DFT results

- N4NbTiV2 [P4/mmm], ε_biax = -1% in the (110) plane: PBEsol+DMFT largest long-lived d-shell local moment in the paramagnetic state 1.489 Bohr magnetons, largest unscreened (instantaneous) d-shell local moment 2.186 Bohr magnetons, effective mass enhancement 3.361
- As4Mg2SiSn [I-4], ε_biax = -1% in the (100) plane: LDA electron effective mass 0.11 m0
- Al5MgSc4 [P4/mmm]: optB86b-vdW N(E) within ~0.2 eV of E_F 0.577 states/eV per atom
- NbMo7 [P4/mmm], at 10 GPa: GGA-PBEsol atomic volume 15 Å³/atom
- AlCoNi6 [P4/mmm]: PBEsol+DMFT largest long-lived d-shell local moment in the paramagnetic state 1.184 Bohr magnetons, largest unscreened (instantaneous) d-shell local moment 1.708 Bohr magnetons, effective mass enhancement 2.317
- S4TaY [P2/m]: BEEF-vdW atomic volume 25 Å³/atom
- Fe4GeHf5 [P4/mmm]: vdW-DF3-opt2 calculated band gap 0.0 eV
- niobium diboride [P63/mmc]: PET-OMAD-S (machine-learned potential) bulk elastic modulus 246 GPa
- C6CrNbTa4 [P2/m]: MS1 (remark: doubtful: it includes the strain energy of another functional's geometry) enthalpy of formation -0.4 eV/atom
- AgF7In2 [R-3m]: vdW-DF-cx (remark: doubtful: the gap is so narrow that the bands may be inverted) hole eff. mass (directional harmonic avg.) 5.059 m0
- C7H5NO5 [P-1], ε_biax = -1.6% in the (100) plane: r2SCAN+rVV10 calculated band gap 2.7 eV
- Al4Ga3NP6 [R3m]: GGA-PBEsol enthalpy of formation -0.4 eV/atom
- Pb3SnTe4 [C2/m], +1% biaxial (001) strain at constant perpendicular cell length: r²SCAN calculated minimum direct band gap 0.823 eV
- Ta3Ir3Cu4 [P3m1]: MACE-MPA-0 (machine-learned potential) (remark: without LO-TO splitting) top zone-centre optical mode 180 cm⁻¹
- C10H10O4S2 [P-1], 6 GPa: DD-r2SCANH calculated minimum direct band gap 4.874 eV
- La2Nb2O9Pb [I4/mmm]: MACE-MPA-0 (machine-learned potential) lowest zone-centre optic mode frequency (negative when imaginary) -130.2 cm⁻¹